a mean-field microkinetic model on rev-vdW-DF2 (worse than guessing on published processes) gives the ABC-type ZrBr4/Si2Cl6/H2 thermal ALD process for ZrSi2 on Si-terminated ZrSi2(021) (axes c < a < b) (doses: 10 Pa for 2 s then 100 Pa for 10 s then 100 Pa for 10 s, with 5 s purges) (remark: this model missed its lab check; some by-products' volatility is assumed; no growth of ZrSi2; that may be false, as this functional puts deposition too far uphill) a net Si growth per cycle at 100 °C of 0.011 atoms/nm², a net Zr growth per cycle at 100 °C of 0.00 atoms/nm², a net Si growth per cycle at 200 °C of 0.0086 atoms/nm², a net Zr growth per cycle at 200 °C of 0.00 atoms/nm², a net Si growth per cycle at 400 °C of 0.036 atoms/nm² and a net Zr growth per cycle at 400 °C of 0.018 atoms/nm².

a mean-field microkinetic model on rev-vdW-DF2 (worse than guessing on published processes) gives thermal ALD of TiSi2 on Si-terminated C49-TiSi2(021) (axes a < c < b) from Ti(CH3)2Cp2, then SiH4 (doses: 10 Pa for 2 s then 100 Pa for 10 s, with 5 s purges) (remark: this model missed its lab check; the model has no sink for the precursor's carbon, so any that stays limits growth; no growth of TiSi2, with solid SiC favoured; that may be false, as this functional puts deposition too far uphill) a net Si growth per cycle at 100 °C of 0.00 atoms/nm², a net Ti growth per cycle at 100 °C of 0.00 atoms/nm², a net Si growth per cycle at 200 °C of 0.00 atoms/nm², a net Ti growth per cycle at 200 °C of 0.00 atoms/nm², a net Si growth per cycle at 300 °C of 0.00 atoms/nm² and a net Ti growth per cycle at 300 °C of 0.00 atoms/nm².